First-principles data

formula, symmetry, case, theory, remark, result, lab value
CdZn₃SeTe₃, "Amm2, no. 38", -, Stillinger-Weber (force field), -, arithmetic mean of the Voigt and Reuss shear moduli 26.07 GPa; aggregate Young's modulus Y (VRH) 68.81 GPa; Hill-averaged Poisson ratio 0.320; longitudinal wave velocity of the polycrystalline aggregate 4.161 km s⁻¹; polycrystalline transverse sound velocity 2.142 km s⁻¹; θD from elastic constants 234.8 K, -
TaGa₂Co, "F222, no. 22", -, optB88-vdW, -, electronic density of states near the Fermi level (within about 0.4 eV) 0.709 states/eV per atom, -
CuInSn, P21/m, -, PBEsol, -, E_f 0.00 eV per atom, -
Li₂HgBr₄, "P4̄2m, no. 111", -, HSE06, -, calculated E_gap 3.36 eV, -
La₂Cu₂GeAl, "P6̄m2, no. 187", constrained to the La₂Cu₂GeSn lattice, r2SCAN, -, calculated E_gap 0.00 eV, -
Pb₃Ge₂Sn, "Imm2, no. 44", -, AM05, -, electronic density of states near the Fermi level (within about 0.2 eV) 0.220 states/eV per atom, -
RbLuTe₂, "R3̄m, no. 166", -, AM05, -, orientationally averaged effective hole mass (harmonic average) 0.289 m_0, -
Au₃GeBi₂, "I4/mmm, no. 139", -, HSE12s, -, volume 23.5 A^3/atom, -
Mn₂IrIn, "F4̄3m, no. 216", -, r2SCAN, not the ground state, lowest q = 0 optical phonon frequency ν_opt (minus sign if imaginary) 122.5 cm-1, -
Hf2TiZrN4, P2/m, -, HSE03, -, volume 11.2 A^3/atom, -
epsilon-Ni₃N, -, biaxially strained by -1.2% in the (101̄0) plane, PBEsol, without LO-TO splitting, highest Γ-point phonon frequency 647 cm-1, -
HfAuCoZn, "F4̄3m, no. 216", -, r2SCAN, not the ground state; without LO-TO splitting, highest Γ-point phonon frequency 175 cm-1, -
CaAuZn2Ge, I4mm, -, r2SCAN, -, ρλ along the c-axis 10.86 10⁻¹⁶ Ω m², -
ZrP₂, "P6/mmm, no. 191", -, LDA, -, lowest q = 0 optical phonon frequency ν_opt (minus sign if imaginary) 117.9 cm-1, -
GaAlIn₂Sb₄, "Cm, no. 8", -, rSCAN, -, calculated E_gap 0.33 eV, -
rutile VO₂, "P4₂/mnm, no. 136", -, LAK, -, calculated E_gap 0.00 eV, VO2 (monoclinic): band gap = 0.7 eV (semiconducting phase below 67 C)